Within rVV10, a neutral Mo vacancy in TiMoB4 in P6/mmm (24-atom cell) is found to have a density of states within about 0.4 eV of the Fermi level of 0.290 states/eV per atom.